Calculated properties

According to r2SCAN+rVV10, GaCl3 adsorbed on α-cristobalite SiO2(101) with 4.9 single silanols per nm² (coverage 0.61 per nm², intact) (remark: this method missed its lab check; counts from the monomer, though the vapour can be largely dimers) has an E_ad (negative values indicate attraction to the surface) of -1.30 eV.